Simulation summary

[HSE06 (partly with r2SCAN force constants) + T-matrix and Boltzmann transport] 4H-carborundum, point defect Al_i, polytype 4H, defect charge +1, excl. free-carrier scattering, directional avg. (remark: the same calculation in r2SCAN missed its lab check on dopants that give free carriers; the defect's scattering is probably a little low; from a small supercell, whose images affect the defect strongly): lattice contribution to the thermal conductivity at 300 K with 1 × 10¹⁷ defects per cm³ = 470 W/(m K), phonon heat conductivity for 1 × 10¹⁸ defects per cubic centimetre at 300 K = 459 W/(m K), lattice thermal conductivity κl (300 K, 1e19 defects/cm³) = 383 W/(m K), lattice thermal conductivity at 300 K for a defect concentration of 1 × 10²⁰ cm⁻³ = 214 W/(m K)
[r2SCAN + T-matrix and Boltzmann transport] ZnInGaO4 (space group R3m), vacancy on Ga's site, ordered model, charge -3, no free-carrier scattering, 1e20 defects/cm³ (remark: this method missed its lab check on dopants that give free carriers; the defect's scattering is probably a little low; the real, disordered material conducts heat much less well; a lower structure may have been missed; this charge state may not be the stable one): phonon thermal conductivity parallel to the c-axis at T = 300 K = 12.7 W/(m K)
[r2SCAN + T-matrix and Boltzmann transport] gallium mononitride (GaN), point defect Nb_Ga, defect charge +1, spin moment 1 μB, n_def = 1×10²⁰ cm⁻³, scattering by free carriers excluded, direction-averaged (remark: this method missed its lab check on dopants that give free carriers; the defect's scattering is probably a little low; leaves out scattering by the defect's spin or reorientation): 300 K lattice thermal conductivity with phonon MFPs boundary-limited to 20 nm = 17.1 W/(m K), 300 K lattice thermal conductivity with phonon MFPs boundary-limited to 100 nm = 38.0 W/(m K), 300 K lattice thermal conductivity with phonon MFPs boundary-limited to 1000 nm = 66.0 W/(m K)